crystal  case  method  remark  stable charge state q at E_F = E_V (amorphous In2O3) [e]
O-deficient site (V_O) with added S close to the a-HfO2/a-In2O3 interface  0.6 Å deep in a-In2O3, measured from interface 1  HSE06  one site in one model; shallow levels aren't counted; the passivant doesn't stay bonded at the defect; includes a wider rearrangement of the stack; a more oxidized form may be more stable  6